crystal  case  theory  remark  result
clean W(110)  reaction HfCl4 → HfCl3* + Cl* at a full inhibitor layer of 1-hexyne (bound by BuCCH → C6H9* + ½ H2; 5.4 per nm²), less one molecule per cell,, surface cell area 1.48 nm², p = 10 Pa  transition-state theory on rev-vdW-DF2//r2SCAN+rVV10  not checked against measurements; from a constrained structure, not a true saddle; other bonds change too; the top may be a constrained point on the way into the layer; with estimated vibrations  base-10 logarithm of the reverse rate coefficient in s⁻¹ at 250 °C 1.8
clean TiN(100) surface  reaction [C4H7O]* + MoCl5 → Cl* + [C4H7O]MoCl4* at a full inhibitor layer of butanal (bound by butanal → C4H7O* + ½ H2; 5.6 per nm²), surface cell area 1.78 nm², p = 10 Pa  transition-state theory on r2SCAN+rVV10  not checked against measurements; each molecule is taken to wait as the bound ion; from a constrained structure, not a true saddle; other bonds change too; the top may be a constrained point on the way into the layer; with estimated vibrations  base-10 logarithm of the reverse rate coefficient in s⁻¹ at 400 °C -6.0